First-principles data

CH2CH2I adsorbed on Ru(0001) precovered with 9.8 O per nm², 1.02 nm² cell
functional: RPBE//rev-vdW-DF2
remark: the same calculation in rev-vdW-DF2 missed its lab check on clean surfaces
formation energy referenced to gas-phase CH₄, HI and H₂: 2.54 eV

incoming N atom adsorbed on Ir(111) with 3.9 N per nm² already on the surface, A = 1.03 nm²
functional: RPBE//rev-vdW-DF2
remark: the same calculation in rev-vdW-DF2 missed its lab check on clean surfaces
E_f (vs. NH₃(g), H₂(g)): 1.38 eV
adsorption energy relative to that on the clean surface (positive = destabilized): 0.47 eV